Computed values

We ran DFT (r2SCAN) on Mo [Pm-3n] and found that its unscreened plasma energy of the conduction electrons is 4.86 eV, its lowest plasmon frequency is 11.06 eV, its LSPR quality factor −ε′/ε″ (λ = 633 nm) is 0.29, its solar absorptance of an opaque sample is 30 %, its luminous transmittance of a 10 nm thick film is 11 % and its avg. Im ε$_{inter}$ for λ from 800 to 2500 nm is 76. Measurements on Mo (Im-3m) find a plasma energy of 5.78 eV (from infrared Drude fit, optical).
When Mg6RhIr [Pmm2] is calculated with DFT (r2SCAN), the colour parameter L* is 82, the CIELAB red-green coordinate a* is -2, the CIELAB yellow-blue coordinate b* is 6 and the CIE 1976 a,b chroma is 6.
We ran r2SCAN+rVV10 on Li$_4$SmY$_3$Te$_8$ [R$\bar{3}$m] and found that its in-plane (ab) hole effective mass is 1.2 m_0 and its c-axis hole effective mass is 0.28 m_0.
When Ti$_3$Fe$_2$Rh [P4/mmm] is calculated with DFT (r2SCAN), the absorption cross section per particle volume (C$_{abs}$/V) for a small sphere immersed in water, 400 to 700 nm is 11 μm²/μm³ and the absorption cross section per particle volume (C$_{abs}$/V) for a small sphere immersed in water, 700 to 1350 nm is 4.3 μm²/μm³.
We ran DFT (r2SCAN) on YAu$_2$Ga$_2$ [I4/mmm] and found that its calculated band gap is 0.00 eV.
When Na$_2$Tl$_3$I$_3$Br$_2$ [I4/mmm] is calculated with r2SCAN+rVV10, the in-plane (ab) hole effective mass is 0.39 m_0.
We ran r2SCAN+U on MgNb$_4$VO$_{12}$ [P1] and found that its mean Bader basin volume V$_{Bader}$ of Mg is 4.8 Å3, its mean Bader basin volume V$_{Bader}$ of Nb is 9.2 Å3, its mean Bader basin volume V$_{Bader}$ of V is 9.3 Å3 and its mean Bader basin volume V$_{Bader}$ of O is 14.0 Å3.
When C$_{10}$H$_6$CuN$_6$O$_8$ [P$\bar{1}$] is calculated with r2SCAN+rVV10, the cell volume per atom is 10.4 Å³/atom.